{"formula": "CoPt2", "sg": "P-62m", "case": "(10-10) surface, 12.6 Å film", "xc": "HISS", "magnetic moment per atom [Bohr magnetons per atom]": 1.0}
{"formula": "tetragonal Al3Fe2Ru", "sg": "P4/mmm", "xc": "HSE06 hybrid DFT", "magnetic moment per atom [Bohr magnetons per atom]": 0.8}
{"formula": "VSn2S2Se4", "sg": "Cm", "case": "sheet, 1 layer", "xc": "DFT-LDA", "magnetic moment per atom [Bohr magnetons per atom]": 0.1}
{"formula": "tetragonal CoFe7", "sg": "I4/mmm", "case": "(100) slab, 9.9 Å slab", "xc": "HSE06 hybrid DFT", "magnetic moment per atom [Bohr magnetons per atom]": 2.8}
{"formula": "orthorhombic barium vanadium sulfide", "case": "(010) slab, 5.7 Å slab", "xc": "HSE06 hybrid DFT", "magnetic moment per atom [Bohr magnetons per atom]": 0.2}
{"formula": "monoclinic Ag3CoCu2", "sg": "C2/m", "case": "(100) slab, 12.3 Å slab", "xc": "DFT (PBEsol)", "magnetic moment per atom [Bohr magnetons per atom]": 0.2}
{"formula": "tetragonal AlMo4S8", "sg": "I-4m2", "case": "(001) slab, 9.7 Å slab", "xc": "r2SCAN meta-GGA", "magnetic moment per atom [Bohr magnetons per atom]": 0.1}
{"formula": "NpAsS", "sg": "P4/nmm", "case": "(100) surface, 7.6 Å film", "xc": "DFT-LDA", "magnetic moment per atom [Bohr magnetons per atom]": 1.2}
{"formula": "tetragonal Al5CoIr4", "sg": "P4/mmm", "case": "(110) slab, 4.2 Å slab", "xc": "PBEsol+SOC", "magnetic moment per atom [Bohr magnetons per atom]": 0.1}
{"formula": "C1b MnNiSb", "case": "(110) slab, 8.2 Å slab", "xc": "DFT-LDA", "magnetic moment per atom [Bohr magnetons per atom]": 1.3}
{"formula": "tetragonal Mn2Ta3W", "sg": "P4/mmm", "case": "(101) slab, 11.7 Å slab", "xc": "HSE06 hybrid DFT", "magnetic moment per atom [Bohr magnetons per atom]": 0.4}
{"formula": "MnPt2Zr", "case": "(100) surface slab, ~8 Å thick", "xc": "HSE06 hybrid DFT", "magnetic moment per atom [Bohr magnetons per atom]": 1.2}
{"formula": "Cd2Sm", "case": "(10-10) surface slab, ~9 Å thick, outermost Cd replaced by Li", "xc": "PBEsol+U+SOC", "magnetic moment per atom [Bohr magnetons per atom]": 2.1}
{"formula": "SmPtSi", "sg": "I41md", "xc": "HSE12s", "magnetic moment per atom [Bohr magnetons per atom]": 1.8}
{"formula": "Fe7Ni", "sg": "P4/mmm", "xc": "DFT (PBEsol)", "magnetic moment per atom [Bohr magnetons per atom]": 2.2}
{"formula": "tetragonal CrFeRe8Si6", "sg": "I-42m", "xc": "DFT-LDA", "magnetic moment per atom [Bohr magnetons per atom]": 0.1}
{"formula": "rhombohedral GdNaSe2", "sg": "R-3m", "case": "(11-20) slab, 8.3 Å slab", "xc": "HSE06 hybrid DFT", "magnetic moment per atom [Bohr magnetons per atom]": 1.8}
{"formula": "cubic Co2SiTi", "sg": "Fm-3m", "case": "(110) slab, 4.0 Å slab", "xc": "vdW-DF2", "remark": "doubtful", "magnetic moment per atom [Bohr magnetons per atom]": 0.0}
{"formula": "monoclinic BaGdS2", "sg": "C2/m", "xc": "HSE06 hybrid DFT", "magnetic moment per atom [Bohr magnetons per atom]": 1.8}
{"formula": "monoclinic Ag2Se4Tl2U", "sg": "C2/m", "xc": "HSE06 hybrid DFT", "magnetic moment per atom [Bohr magnetons per atom]": 0.2}
{"formula": "orthorhombic O3VZn", "sg": "Cmcm", "xc": "DFT (PBEsol)", "magnetic moment per atom [Bohr magnetons per atom]": 0.2}
{"formula": "tetragonal MnMoTa2", "sg": "P4/mmm", "case": "(110) slab, 4.4 Å slab", "xc": "PBEsol+SOC", "magnetic moment per atom [Bohr magnetons per atom]": 0.6}
{"formula": "rhombohedral La2MgMnO6", "sg": "R-3", "case": "(11-20) slab, 8.2 Å slab", "xc": "HSE06 hybrid DFT", "magnetic moment per atom [Bohr magnetons per atom]": 0.3}
{"formula": "MoMnGaC", "sg": "P-3m1", "case": "(11-20) surface, 5.9 Å film", "xc": "HSE06 hybrid DFT", "magnetic moment per atom [Bohr magnetons per atom]": 0.9}